First-principles data

Q: What does PBEsol give for Rh/Rh(111), single adatom at an A-type step with alternating Rh and Ni edge atoms (remark: the added element's arrangement is assumed)?
A: The distance to the nearest Rh atom at the step's foot is 2.48 Å, the Bader charge at the step's foot is -0.03 e and the Hirshfeld local magnetic moment magnitude at the bottom of the step is 0.00 μB.